formula; space group; system; theory; remark; result
WNbS3Cl; P3m1; -; HSE06+D3; -; volume 17.4 Å³ per atom
Ba2Si (dibarium silicide); P-62m; (10-10) facet; r2SCAN; -; surface energy 0.45 J/m²
ScTlSiS4; C2/m; -; r2SCAN; -; formation energy -1.24 eV per atom
Na2CaAu3As3; R-3c; -; r2SCAN; -; magnetic moment 0.04 μB per atom
Mo3Ta2Li2Si2N10; R3m; -; PBEsol; -; "density 7.41 g/cm³; energy above competing phases 114 meV/atom; states at Fermi level 0.33 per eV per atom"
Hf6CsTe2; I4/mmm; -; r²SCAN+rVV10; -; volume 25.5 Å³ per atom
ZnNiSb; P4/nmm; -; r2SCAN; -; "shear modulus 49 GPa; Young's modulus 128 GPa"
ordered Ge0.125Si0.875C; P6_3mc; -; the study of doping limits (r²SCAN, against HSE06's band edges); -; "p-type doping limit above the valence-band top -0.50 eV; n-type doping limit below the conduction-band bottom -0.88 eV"
CoPd; Cmcm; (001) surface; RPBE; -; work function 4.61 eV
Sc3AlN2; P63/mmc; -; r²SCAN+rVV10; -; "elongation of the equilibrium shape 1.3; flatness of the equilibrium shape 1; share of the equilibrium shape on its main form of face 51 %; mean surface energy of the equilibrium shape 1.79 J/m²; formation energy of a 5 nm particle -1.414 eV per atom; sphericity of the equilibrium shape 0.93"
Hg9Te; R3m; -; a learned potential, on slabs that it relaxed and DFT didn't; -; "mean surface energy of the equilibrium shape, from slabs that a learned potential relaxed and DFT didn't 0.39 J/m²; share of the equilibrium shape on its main form of face, from slabs that a learned potential relaxed and DFT didn't 34 %; flatness of the equilibrium shape, from slabs that a learned potential relaxed and DFT didn't 1.14; elongation of the equilibrium shape, from slabs that a learned potential relaxed and DFT didn't 1; sphericity of the equilibrium shape, from slabs that a learned potential relaxed and DFT didn't 0.94"
Be2Zn23S24; P1; neutral Zn-site vacancy (V(Zn)), Zn-rich chemical potentials; r2SCAN; -; formation energy 0.19 eV
CrTbSi; P-62m; -; r2SCAN; 4f moments left out; "largest atomic moment 3.56 μB; magnetisation 0.00 T; size of the spin polarisation at Fermi level 0.00 %; lead of parallel spins over the best other order -272 meV per magnetic atom"
HgAu2O(CO3); P1; (011) surface; r²SCAN+rVV10; may be polar; surface energy 0.34 J/m²
TiNi2Pt; P4/mmm; -; r2SCAN; -; "density 11.79 g/cm³; energy above competing phases -15 meV/atom; cohesive energy 5.58 eV/atom; states at Fermi level 0.18 per eV per atom"
Ir2Ga; P2/m; -; r2SCAN; -; formation energy -0.25 eV per atom
AlLuSeS2; R3m; -; r2SCAN; -; volume 24.4 Å³ per atom
SnZn2SiAs4; I-4; -; QSGW; -; calculated band gap 1.64 eV
Li2BeS2; Ibam; -; r2SCAN; -; "density 1.96 g/cm³; energy above competing phases 72 meV/atom; cohesive energy 3.90 eV/atom"
Ni2Co2LaCsAs4; P-4m2; -; r2SCAN; -; "largest atomic moment 1.54 μB; magnetisation 0.00 T; size of the spin polarisation at Fermi level 0.00 %; lead of parallel spins over the best other order -28 meV per magnetic atom"
BaMoS4; I41/a; -; vdW-DF3-opt2; -; volume 27.6 Å³ per atom
YCI; P2_1/c; -; rev-vdW-DF2; -; calculated band gap of a free layer 0.00 eV
Na4Pt5H2; P4/mnc; -; r²SCAN+rVV10; -; "density 10.36 g/cm³; energy above competing phases 233 meV/atom; cohesive energy 3.76 eV/atom; states at Fermi level 0.21 per eV per atom"
Al3Ba2Li3K2As6; P-4m2; -; r²SCAN+rVV10; -; volume 23.0 Å³ per atom